DFT results

| crystal | space group | case | theory | volume [Å³ per atom] |
|---|---|---|---|---|
| Mg2CdHgSSe3 | Amm2 | - | DFT-PBEsol | 26.3 |
| TaRh2B4 | Immm, No. 71 | -1.5% uniaxial deformation along [001] | SOGGA11 | 9.6 |